## BaCaAg2P2 (P-3m1)
GGA-PBEsol results
lowest optical phonon at the zone centre (negative if imaginary): 71.13 cm⁻¹

## In2O3 (Pbcn)
GGA-PBEsol results
lowest optical phonon at the zone centre (negative if imaginary): 92.23 cm⁻¹

## Mo$_2$Ti (Cmmm), using the TiNb$_2$ cell parameters
PET-OMat-S (machine-learned potential) results
lowest optical phonon at the zone centre (negative if imaginary): 105.8 cm⁻¹

## Bi$_2$S$_3$ (R$\bar{3}$c)
HSE results
lowest optical phonon at the zone centre (negative if imaginary): 27.07 cm⁻¹

## Sr3Ga3Ge2SbO14 (P321)
SevenNet-l3i5 (machine-learned potential) results
lowest optical phonon at the zone centre (negative if imaginary): 44.91 cm⁻¹

## Al2BAs3 (P3m1)
GGA-PBEsol results
lowest optical phonon at the zone centre (negative if imaginary): 61.75 cm⁻¹
mean lattice thermal conductivity at 300 K: 29.53 W/(m K)
lattice thermal conductivity across the c axis at 300 K: 31.70 W/(m K)
lattice thermal conductivity along the c axis at 300 K: 25.20 W/(m K)
mean lattice thermal conductivity at 300 K with a single isotope of each element: 29.70 W/(m K)

## AuCs$_5$O$_2$Te (P4/mmm)
optB88-vdW results
lowest optical phonon at the zone centre (negative if imaginary): -88.90 cm⁻¹

## AlGaS$_2$Se (Cm), biaxially strained by +1% in the (100) plane
HSE12 results
lowest optical phonon at the zone centre (negative if imaginary): 91.11 cm⁻¹

## Ag$_2$CdS$_4$Si (Pmn2$_1$), biaxially strained by +1.6% in the (010) plane
r²SCAN results
lowest optical phonon at the zone centre (negative if imaginary): 33.25 cm⁻¹

## S$_3$SeSnTa (P3m1)
HSE06+D3(BJ) results
lowest optical phonon at the zone centre (negative if imaginary): -70.94 cm⁻¹

## Ga$_3$InP$_2$Sb$_2$ (R3m), +4.5% shear deformation between [11$\bar{2}$0] and [1$\bar{1}$00]
GGA-PBEsol results
lowest optical phonon at the zone centre (negative if imaginary): 27.68 cm⁻¹

## SiTaZr (P$\bar{6}$2m)
MACE-MPA-0 (machine-learned potential) results
lowest optical phonon at the zone centre (negative if imaginary): 106.6 cm⁻¹

## Cu$_2$O$_4$Si (I$\bar{4}$2d), biaxially strained by -0.8% in the (001) plane
PET-OMat-S (machine-learned potential) results
lowest optical phonon at the zone centre (negative if imaginary): 63.38 cm⁻¹

## Cl$_3$InK (R3), biaxially strained by +1% in the (0001) plane
GGA-PBEsol results
lowest optical phonon at the zone centre (negative if imaginary): 53.09 cm⁻¹
mean electronic relative permittivity: 3.521
long-wavelength refractive index (mean over directions): 1.877

## AlN$_2$Sc (P4/nmm)
HSE results
remark: doubtful: two programs disagree under PBEsol
lowest optical phonon at the zone centre (negative if imaginary): 111.1 cm⁻¹

## Ba$_2$H$_7$Re (Cm)
vdW-DF-cx results
lowest optical phonon at the zone centre (negative if imaginary): 34.99 cm⁻¹

## beta-PbO2 (P42/mnm), +0.75% uniaxial strain along [100]
DFT-LDA results
remark: doubtful: the cells may differ in a second way, such as a distortion that only some of them made, so their differences needn't come from the stated change
lowest optical phonon at the zone centre (negative if imaginary): 89.03 cm⁻¹

## C49 TiSi2 (Cmcm)
r²SCAN results
lowest optical phonon at the zone centre (negative if imaginary): 199.0 cm⁻¹

## Cd2Pb2P3Sb (C2)
r²SCAN results
lowest optical phonon at the zone centre (negative if imaginary): 41.72 cm⁻¹

## TaNbMoNi (F-43m)
MACE-MPA-0 (machine-learned potential) results
lowest optical phonon at the zone centre (negative if imaginary): 135.4 cm⁻¹

## SnSi2 (P2/m)
GGA-PBEsol results
lowest optical phonon at the zone centre (negative if imaginary): 47.13 cm⁻¹
mean lattice thermal conductivity at 300 K: 18.67 W/(m K)
mean lattice thermal conductivity at 300 K with a single isotope of each element: 19.97 W/(m K)

## InLaLi$_4$ (Cmmm)
HSE03 results
lowest optical phonon at the zone centre (negative if imaginary): 54.09 cm⁻¹

## Sn2SeTe (Pmmn)
GGA-PBEsol results
lowest optical phonon at the zone centre (negative if imaginary): -40.17 cm⁻¹

## AuPtTi (P4/nmm)
MACE-MPA-0 (machine-learned potential) results
lowest optical phonon at the zone centre (negative if imaginary): 66.36 cm⁻¹

## GeLa$_2$MgO$_6$ (R$\bar{3}$), uniaxial [11$\bar{2}$0] strain of +3%
GGA-PBEsol results
lowest optical phonon at the zone centre (negative if imaginary): 41.60 cm⁻¹
mean electronic relative permittivity: 4.782
long-wavelength refractive index (mean over directions): 2.187

## Mg$_3$OsSc$_2$ (P4/mmm)
r²SCAN results
lowest optical phonon at the zone centre (negative if imaginary): 93.12 cm⁻¹

## FKO$_2$Se (P2$_1$/m), +1.6% axial strain along [100] at fixed cross-section
r²SCAN results
lowest optical phonon at the zone centre (negative if imaginary): 47.48 cm⁻¹

## MoN$_2$Ti (P$\bar{6}$)
PET-OMAD-S (machine-learned potential) results
lowest optical phonon at the zone centre (negative if imaginary): 194.4 cm⁻¹

## Heusler AlNbRu$_2$, +1.6% axial strain along [001] at fixed cross-section
HSE results
lowest optical phonon at the zone centre (negative if imaginary): 200.2 cm⁻¹

## In$_2$AlGaP$_2$Sb$_2$ (Cm, #8), under biaxial strain of -2.4% in the (010) plane
r²SCAN results
lowest optical phonon at the zone centre (negative if imaginary): 41.62 cm⁻¹

## N$_2$TaZn (I4$_1$/amd)
PET-MAD-S 1.6 (machine-learned potential) results
lowest optical phonon at the zone centre (negative if imaginary): 84.07 cm⁻¹

## AsHMg$_2$ (R$\bar{3}$m)
PET-MAD-S 1.6+D3(BJ) (machine-learned potential) results
lowest optical phonon at the zone centre (negative if imaginary): 218.4 cm⁻¹